RuO2 (P42/mnm); revTPSS; Ru spin magnetic moment ms 0.00 μ_B
nine-layer rhombohedral BaRuO3; RPBE; Ru spin magnetic moment ms 0.80 μ_B